Calculated properties

| Compound | System | Theory | Remark | Result |
|---|---|---|---|---|
| hydroxylated wurtzite ZnO(0001), with 5.6 bridging OH per nm² | reaction Hf(NMe2)4 → Hf(NMe2)3* + NMe2* (with further changes of bonds; Hf(NMe2)4 = tetrakis(dimethylamido)hafnium), 1.08 nm² cell, gas at 10 Pa | transition-state theory on optB88-vdW//r2SCAN+rVV10 | r2SCAN+rVV10 missed its lab check on sticking probabilities; crowded by its periodic images; the polar slab has an unscreened field; the saddle may be that of another motion; with estimated vibrations | lg of the reactive collision probability at the surface at 250 °C 0.0 |
| the gas-phase protolysis Ru(EtCp)(dmpd) + CH3OH → Ru(CH3O)(dmpd) + EtCpH | EtCpH: 1-ethylcyclopentadiene, dmpd: 2,4-dimethylpentadienyl | transition-state theory with Eckart tunneling on ωB97M-V//ωB97X-D3(BJ) | this method missed its lab check on rates | log10 of the reaction efficiency k/k_coll at 100 °C in the high-pressure limit -29.4; log10 of the reaction efficiency k/k_coll at 200 °C in the high-pressure limit -24.3; log10 of the reaction efficiency k/k_coll at 300 °C in the high-pressure limit -21.0; log10 of the reaction efficiency k/k_coll at 400 °C in the high-pressure limit -18.7 |
| the gas-phase protolysis MoOCl4 + HN(CH3)2 → MoO(N(CH3)2)Cl3 + HCl | - | transition-state theory with Eckart tunneling on ωB97M-V//ωB97X-D3(BJ) | this method missed its lab check on rates | log10 of the reaction efficiency k/k_coll at 100 °C in the high-pressure limit -9.0; log10 of the reaction efficiency k/k_coll at 200 °C in the high-pressure limit -8.3; log10 of the reaction efficiency k/k_coll at 300 °C in the high-pressure limit -7.7; log10 of the reaction efficiency k/k_coll at 400 °C in the high-pressure limit -7.3 |
| clean W(110) | reaction MoO2Cl2 → MoO2Cl* + Cl* at a full inhibitor layer of bis(dimethylamino)dimethylsilane (bound by SiMe2(NMe2)2 → SiC4H12N* + C2H6N*; 1.3 per nm²), less one molecule per cell,, 1.48 nm² cell, gas at 10 Pa | transition-state theory on rev-vdW-DF2//r2SCAN+rVV10 | not checked against measurements; an upper limit; with estimated vibrations | lg of the reactive collision probability at the surface at 400 °C 0.0 |
| bare Ru(0001) | reaction TiI4 → TiI3* + I*, 1.01 nm² cell, gas at 10 Pa | transition-state theory on optB88-vdW//r2SCAN+rVV10 | r2SCAN+rVV10 missed its lab check on sticking probabilities; a lower path may exist | lg of the reactive collision probability at the surface at 250 °C 0.0 |
| clean TiN (100) facet | reaction [CH3O]* + Ru(tmm)(CO)3 → [CH3O]Ru(tmm)(CO)2* + CO (Ru(tmm)(CO)3 = tricarbonyl(trimethylenemethane)ruthenium) at a full inhibitor layer of trimethoxy(propyl)silane (bound by Si(nPr)(OMe)3 → SiC5H13O2* + CH3O*; 1.7 per nm²), 1.78 nm² cell, gas at 10 Pa | transition-state theory on r2SCAN+rVV10 | not checked against measurements; from a constrained structure, not a true saddle; the constraint may raise the top; with estimated vibrations | lg of the reactive collision probability at the surface at 250 °C -21.8 |
| clean amorphous HfO₂ | reaction [C6H5N]H* + MoCl5 → [C6H5N]MoCl4* + HCl at a full inhibitor layer of aniline (bound by aniline → C6H6N* + H*; 1.7 per nm²), less one molecule per cell,, 1.19 nm² cell, gas at 10 Pa | transition-state theory on HSE06-D3(BJ)//r2SCAN+rVV10 | not checked against measurements; an upper limit; one patch of a glass that a learned potential made; the reference layer relaxed to a lower form; with estimated vibrations | lg of the reactive collision probability at the surface at 400 °C 0.0 |
| gas-phase addition of CH₃OH to Ta((CH₃)₃CN)(N(CH₃)₂)3 to give Ta((CH₃)₃CNH)(N(CH₃)₂)3(CH₃O) (with CH₃OH as the second reactant) | - | transition-state theory with Eckart tunneling on ωB97M-V//ωB97X-D3(BJ) | not checked against measurements; may be far slower at low pressure | log10 of the reaction efficiency k/k_coll at 100 °C in the high-pressure limit -5.9; log10 of the reaction efficiency k/k_coll at 200 °C in the high-pressure limit -5.8; log10 of the reaction efficiency k/k_coll at 300 °C in the high-pressure limit -5.7; log10 of the reaction efficiency k/k_coll at 400 °C in the high-pressure limit -5.6 |